First-principles data

With GGA-PBE, we obtain for Zr2HF (space group P-4m2) (at 6 GPa) an electronic DOS in a window of about ±0.2 eV centered on the Fermi energy of 0.425 states/eV per atom.